According to ωB97X-D3(BJ), the reaction of AlH(CH3)2 with CH3SH to form Al(CH3S)(CH3)2 and H2 in the gas phase has a d(Al–S) of the new bond in the first product of 2.18 Å, an Al–S Mayer bond order in the first product (new bond) of 1.20, an Al Hirshfeld charge (first product) of 0.52 e, a distance between the two newly bonded H atoms in the second product of 0.76 Å and a Mayer bond order of the new H-H bond in the second product of 1.00.